{"formula": "the gas-phase dissociation MoO2EtCl → MoO2Cl + C2H5", "xc": "ωB97M-V//ωB97X-D3(BJ)", "remark": "not checked against measurements", "bond dissociation energy at 0 K [eV]": 2.79}
{"formula": "neutral Sb atom interacting with a neutral Bi atom in vacuum", "case": "zero of energy at infinitely separated atoms, lowest electronic state obtained", "xc": "scalar-relativistic LDA", "remark": "not checked against measurements", "interaction energy (0.4 Å apart) [eV]": 9066.9, "interaction energy (0.45 Å apart) [eV]": 6377.7, "interaction energy (0.5 Å apart) [eV]": 4644.7, "interaction energy (0.6 Å apart) [eV]": 2619.4, "interaction energy (0.7 Å apart) [eV]": 1526.2, "interaction energy (0.8 Å apart) [eV]": 928.6}
{"formula": "clean Ru(0001) vs. a-Si3N4, σ(NH2) = 4.3 nm⁻², σ(NH) = 4.3 nm⁻²", "case": "initial uptake of bis(ethylcyclopentadienyl)ruthenium after the inhibitor 2,2,6,6-tetramethyl-3,5-heptanedione (enol) (100 Pa; a full layer wherever it stays), precursor pressure of 10 Pa", "xc": "transition-state theory on r2SCAN+rVV10 (no better than guessing on published processes)", "remark": "this method missed its lab check on sticking probabilities; first steps on ideal surfaces, not a film's selectivity; one patch of a glass that a learned potential made; the slab has a lower form; this approach missed its lab check on selectivity; uptake on Ru(0001) is rough; uptake on Si3N4 is rough", "log10 of the uptake rate on Ru(0001) over that on Si3N4 (150 °C)": 10.0, "log10 of the uptake rate on Ru(0001) over that on Si3N4 (250 °C)": 8.0, "log10 of the uptake rate on Ru(0001) over that on Si3N4 (350 °C)": 6.7}
{"formula": "bare (0001) face of ruthenium", "case": "reaction Ru(chd)(CO)3 → C9H7O3Ru* + H* (by C-H scission; Ru(chd)(CO)3 = tricarbonyl(1,3-cyclohexadiene)ruthenium) at a full inhibitor layer of acetylacetone (enol) (bound by Hacac → C5H7O2* + ½ H2; 2.5 per nm²), in-plane cell area 1.57 nm², pressure of the gas 10 Pa", "xc": "transition-state theory on r2SCAN+rVV10", "remark": "not checked against measurements; the inhibitors move aside, over an unknown barrier; with estimated vibrations", "log10 of the prefactor of the reaction from the adsorbed state in s⁻¹ (250 °C)": 10.2, "log10 of the rate constant of the reaction from the adsorbed state in s⁻¹ (250 °C)": -3.7}
{"formula": "AlN(10-10) fully covered with Al–NH2 and N–H groups (one adsorbate per top-layer Al or N)", "case": "band of the antisymmetric deformation of CH3 bonded to N (12 modes per cell) at the reacting site after the step N-H* + Hf(NMe2)4 → N-Hf(NMe2)3* + HNMe2, cell covering 0.9 square nanometres", "xc": "GGA-PBEsol", "remark": "the product may have lower forms", "harmonic wavenumber (intensity-weighted mean) [cm-1]": 1408}
{"formula": "non-crystalline In–Ga–Zn oxide with [In]:[Ga]:[Zn] = 1:3:6", "case": "O atom (neighbours Ga at 1.86 Å (which has 4 O), Ga at 1.87 Å (3 O), Zn at 2.10 Å (5 O); 3.18 Å from the defect) at an O vacancy (charge +1; the missing O was bonded to 2 Ga and 1 Zn; nearest metals Ga at 1.7 Å, Zn at 2.6 Å, Zn at 3.1 Å, Ga at 3.2 Å and Zn at 3.5 Å)", "xc": "HSE06 on r2SCAN geometries", "remark": "not checked against measurements; a learned potential made the glass; this form is never the stable one in HSE06", "isotropic ¹⁷O hyperfine coupling [MHz]": -74.3, "principal ¹⁷O hyperfine value (smallest in size) [MHz]": -65.0, "principal ¹⁷O hyperfine value (middle in size) [MHz]": -65.4, "principal ¹⁷O hyperfine value (largest in size) [MHz]": -92.4}
{"formula": "third TS of H2SO4-promoted hydrolytic Si–N bond scission in aqueous Si(NH2)3-N(SiH3)2 (a molecular model of silicon nitride)", "case": "3 further explicit waters, etchant at 1 mol/L, its parts already together, associative path; at this point: H transfer", "xc": "B3LYP-D4/C-PCM", "Si-N distance (bond to the leaving group) [Å]": 1.823, "magnitude of the imaginary frequency [cm-1]": 1047}
{"formula": "non-crystalline In–Ga–Zn oxide with [In]:[Ga]:[Zn] = 2:1:1", "case": "Zn atom (bonded to 5 O; 2.49 Å from the defect) at interstitial H (charge +1; as a hydroxyl; nearest metals Zn at 2.5 Å, In at 2.5 Å, In at 2.6 Å, Ga at 2.7 Å and In at 3.1 Å)", "xc": "r²SCAN", "remark": "such values missed their lab check; a learned potential made the glass", "quadrupole coupling C_Q of ⁶⁷Zn [MHz]": 13.7, "field-gradient asymmetry η": 0.56}
{"formula": "a free-standing (-101) film of 8 cation layers cut from monoclinic (P21/c) Hf0.5Zr0.5O2", "case": "Hf and Zr in alternate planes, with 1 HCl taken up on each face per 35 Å² cell", "xc": "r2SCAN on r2SCAN+rVV10 geometries", "remark": "not checked against measurements; sensitive to the arrangement of H", "magnitude of the difference between its faces' vacuum levels [eV]": 0.00}
{"formula": "amorphous InGaZnO4 of low density (5.24 g/cm³)", "case": "O atom (bonded to 2 In, 1 Ga and 1 Zn at 1.84 to 2.30 Å), defect-free, quenched sample 6", "xc": "r²SCAN", "remark": "such values missed their lab check; a learned potential made the glass", "quadrupole coupling C_Q of ¹⁷O [MHz]": -2.91, "field-gradient asymmetry η": 0.82}
{"formula": "beta-Ga2O3", "sg": "C2/m", "case": "As_O center, As off-center from the threefold O site adjoining two tetrahedrally coordinated Ga, charge state -1, at 1×10²⁰ defects cm⁻³, excluding scattering by free carriers", "xc": "PBEsol (partly with r2SCAN force constants) + T-matrix and Boltzmann transport", "remark": "the same calculation in r2SCAN missed its lab check on dopants that give free carriers; the defect's scattering is probably a little low; the longest shear waves are probably too slow", "mean phonon-defect scattering rate from the force-constant change alone (1 THz) [ns⁻¹]": 1.2}
{"formula": "gas-phase ion-pair formation e⁻ + SiF3(OiPr) → SiF3⁻ + OiPr⁺ (rearranged) + e⁻", "xc": "ωB97M-V//ωB97X-D3(BJ)", "remark": "not checked against measurements", "thermochemical threshold energy at 0 K [eV]": 8.51}
{"formula": "gaseous SiF2Br2⁻", "case": "doublet, anion of: dibromodifluorosilane", "xc": "ωB97X-D3(BJ)", "zero-point energy [eV]": 0.195, "lowest harmonic wavenumber [cm-1]": 91, "highest harmonic wavenumber [cm-1]": 846}
{"formula": "corundum (Al2O3)", "case": "H_O center, q = +1, defect density 1×10²⁰ cm⁻³, without phonon-carrier scattering", "xc": "r2SCAN + T-matrix and Boltzmann transport", "remark": "this method missed its lab check on dopants that give free carriers; the defect's scattering is probably a little low", "lattice thermal conductivity at 300 K (perpendicular to c) [W/(m K)]": 35.4, "lattice thermal conductivity at 300 K (along c) [W/(m K)]": 37.0}
{"formula": "the aqueous conversion of [Co(C3H2O4)(H2O)4] (octahedral, quartet, ligand bound by 2 carboxyl O) to [Co(C3H2O4)(H2O)5] (octahedral, quartet, ligand bound by 1 carboxyl O)", "case": "balanced by liquid water; ligand, in any protonation state: malonate", "xc": "ωB97M-V/SMD//B3LYP-D4 with no outer waters", "remark": "not checked against measurements", "standard Gibbs energy change at 25 °C [kJ/mol]": 20.3}
{"formula": "wurtzite AlN carrying Be on the cation sublattice at 2.08% site occupancy and O on the anion sublattice at 2.08% site occupancy", "case": "no applied stress, one SQS realization with cell contents Al47BeN47O", "xc": "HSE", "remark": "not checked against measurements", "lattice constant a [Å]": 3.102, "lattice constant c [Å]": 4.957}
{"formula": "β-Si3N4", "case": "Ir_i center, spin-polarized, total moment 1 μB at charge state 0 and 0 μB at charge state -1", "xc": "DD-r2SCAN", "transition level above valence band (0/-1) [eV]": 4.01, "transition level below conduction band (0/-1) [eV]": 2.94}
{"formula": "dissociative electron capture by gaseous SiCl2(OH) to form the SiCl2⁻ anion and neutral OH", "xc": "B2GP-PLYP-D3(BJ)//ωB97X-D3(BJ)", "remark": "not checked against measurements", "thermochemical threshold energy at 0 K [eV]": 2.41}
{"formula": "gaseous AlMe2(iPr)", "case": "name: isopropyldimethylaluminium", "xc": "ωB97M-V//ωB97X-D3(BJ)", "remark": "not checked against measurements; the ion is at best metastable", "adiabatic electron affinity [eV]": -0.07, "anion vertical detachment energy [eV]": 0.62}
{"formula": "post-reaction complex for the gas-phase silyl transfer MoO2F2 + SiHCl3 → MoO2(SiCl3)F + HF", "case": "multiplicity = 1", "xc": "r2SCAN-D4//ωB97X-D3(BJ)", "remark": "not checked against measurements", "enthalpy at 298 K relative to the separated reactants [kJ/mol]": 93.7}
{"formula": "gas-phase ion-pair formation e⁻ + AlMe2(iBu) → AlMe(iBu)⁺ + CH3⁻ + e⁻", "xc": "B2GP-PLYP-D3(BJ)//ωB97X-D3(BJ)", "remark": "not checked against measurements", "thermochemical threshold energy at 0 K [eV]": 9.29}
{"formula": "gas-phase dissociation Hf(MeCp)Me(OMe) → Hf(MeCp)(OMe) + CH3", "xc": "r2SCAN-D4//ωB97X-D3(BJ)", "remark": "not checked against measurements", "bond dissociation energy at 0 K [eV]": 3.08}
{"formula": "bare (111) face of copper", "case": "RuO4 adsorbed on a full inhibitor layer of pyrrole (bound by pyrrole → C4H4N* + ½ H2; 4.0 per nm²), cell footprint 1.48 nm²", "xc": "r2SCAN+rVV10", "remark": "not checked against measurements", "molecular adsorption energy (negative if bound) [eV]": -3.30}
{"formula": "an O vacancy in amorphous In-Ga-Zn oxide (In:Ga:Zn = 2:1:3)", "case": "mean over 4 sites with 3 In + 1 Zn around the O site, Fermi level at the conduction band minimum, against ½O2", "xc": "HSE", "remark": "a learned potential made the glass; not checked against measurements; some of its traps are shallow in r2SCAN, and may ionise in a larger cell", "formation energy (charge 0) [eV]": 3.45}